At the r2SCAN+rVV10 level, bilayer Bi3Te4 shows a normal stiffness of 30.5 GPa/nm, a shear stiffness of 20.7 GPa/nm and a gap between the layers' outermost nuclei of 2.65 Å.
At the r2SCAN+rVV10 level, cubic aluminum(100) on a tetragonal silver gallium selenide (110) substrate (remark: this method failed a lab check: work of separation) shows a work of separation of 0.820 J/m².